DFT results

G0W0 from r2SCAN, with spin-orbit coupling where it matters, at 300 K gives Ga4GeSb2Te (space group I-42m) a hole DOS effective mass (G0W0) of 0.28 m_0. G0W0 from r2SCAN, with spin-orbit coupling where it matters, at 300 K predicts that Mg2O8Sn3 (space group #212) has a hole DOS effective mass (G0W0) of 12.71 m_0. G0W0 from r2SCAN, with spin-orbit coupling where it matters, at 300 K predicts that AgAlSSe (space group #24) (start: r²SCAN, carriers: holes) has a hole DOS effective mass (G0W0) of 1.54 m_0. G0W0 from r2SCAN, with spin-orbit coupling where it matters, at 300 K gives Cd3SeTe2 (space group #9) a hole DOS effective mass (G0W0) of 0.62 m_0. G0W0 from r2SCAN, with spin-orbit coupling where it matters, at 300 K gives HfGeO4 (space group I41/amd) a hole DOS effective mass (G0W0) of 5.43 m_0. G0W0 from r2SCAN, with spin-orbit coupling where it matters, at 300 K gives BiGaO3 (space group Pcca) a hole DOS effective mass (G0W0) of 2.16 m_0. G0W0 from r2SCAN, with spin-orbit coupling where it matters, at 300 K gives BiCa4I5 (space group #12) a hole DOS effective mass (G0W0) of 1.22 m_0. G0W0 from r2SCAN, with spin-orbit coupling where it matters, at 300 K predicts that AsLaO3 (space group #11) has a hole DOS effective mass (G0W0) of 2.78 m_0. G0W0 from r2SCAN, with spin-orbit coupling where it matters, at 300 K predicts that Na2AuAs (space group Cmcm) (start: r²SCAN, carriers: holes) has a hole DOS effective mass (G0W0) of 1.48 m_0. G0W0 from r2SCAN, with spin-orbit coupling where it matters, at 300 K gives perovskite CdHfO3 a hole DOS effective mass (G0W0) of 8.90 m_0. G0W0 from r2SCAN, with spin-orbit coupling where it matters, at 300 K predicts that wurtzite BeTe (space group P63mc) has a hole DOS effective mass (G0W0) of 0.37 m_0. G0W0 from r2SCAN, with spin-orbit coupling where it matters, at 300 K predicts that wurtzite AlAs (space group P63mc) has a hole DOS effective mass (G0W0) of 0.55 m_0. G0W0 from r2SCAN, with spin-orbit coupling where it matters, at 300 K gives MgS (space group #216) a hole DOS effective mass (G0W0) of 3.31 m_0. G0W0 from r2SCAN, with spin-orbit coupling where it matters, at 300 K predicts that AlO6Y3 (space group #148) has a hole DOS effective mass (G0W0) of 5.73 m_0. G0W0 from r2SCAN, with spin-orbit coupling where it matters, at 300 K predicts that Ba2MgO3 (space group #15) has a hole DOS effective mass (G0W0) of 4.36 m_0. G0W0 from r2SCAN, with spin-orbit coupling where it matters, at 300 K gives GaAlN2 (space group P3m1) a hole DOS effective mass (G0W0) of 2.23 m_0. G0W0 from r2SCAN, with spin-orbit coupling where it matters, at 300 K predicts that ε-In2S3 (start: r²SCAN, carriers: holes) has a hole DOS effective mass (G0W0) of 3.09 m_0. G0W0 from r2SCAN, with spin-orbit coupling where it matters, at 300 K gives Al2BeN4Si (space group #121) a hole DOS effective mass (G0W0) of 6.83 m_0. G0W0 from r2SCAN, with spin-orbit coupling where it matters, at 300 K gives NaRb3Te2 (space group #31) (start: r²SCAN, carriers: holes) a hole DOS effective mass (G0W0) of 3.77 m_0. G0W0 from r2SCAN, with spin-orbit coupling where it matters, at 300 K predicts that Zn2Sn3O8 (space group P4332) has a hole DOS effective mass (G0W0) of 12.79 m_0. G0W0 from r2SCAN, with spin-orbit coupling where it matters, at 300 K predicts that InScTe3 (space group #36) (start: r²SCAN, carriers: holes) has a hole DOS effective mass (G0W0) of 0.41 m_0. G0W0 from r2SCAN, with spin-orbit coupling where it matters, at 300 K gives O3RbV (space group #57) a hole DOS effective mass (G0W0) of 10.98 m_0. G0W0 from r2SCAN, with spin-orbit coupling where it matters, at 300 K predicts that HfO2 (space group P42/nmc) has a hole DOS effective mass (G0W0) of 6.08 m_0. G0W0 from r2SCAN, with spin-orbit coupling where it matters, at 300 K predicts that LaLuO3 (space group Pnma) has a hole DOS effective mass (G0W0) of 3.13 m_0.